DFT results

When NaInBr4 [No. 82] is calculated with r²SCAN, the hole mass (harmonic mean over directions) is 2.183 m_e.
We ran GGA-PBEsol on TaW2Nb [No. 6] and found that its volume is 16.5 Å³ per atom.